Calculated properties

We ran r2SCAN on hexagonal close-packed Ru(11-20) with one C adsorbate per cell (A = 80 Å² per surface cell) and found that its mean Ru-C bond length between added atoms and substrate is 2.03 Å.
We ran r2SCAN on CsCl-type RuSi(110) with one adsorbed C atom per cell (96 Å² surface cell) and found that its mean Ru-C bond length between added atoms and substrate is 2.20 Å and its mean Si-C bond length between added atoms and substrate is 1.81 Å.